DFT results

- Cl adatom on Cu(110): r2SCAN+rVV10 d_min(adatom–Cu) at the saddle point of the lowest-energy hopping path 2.31 Å, perpendicular height at the transition state for the most favourable hop, referenced to the clean surface's highest atom 1.56 Å, Bader charge at the saddle point of the lowest-barrier hop -0.59 e, magnitude of the adatom's Hirshfeld spin moment at the transition state of the lowest-barrier hop 0.00 μ_B